## Ti2Pt2Se5Te3 (P3m1, no. 156)
rev-vdW-DF2 results
V/N: 23.3 A^3/atom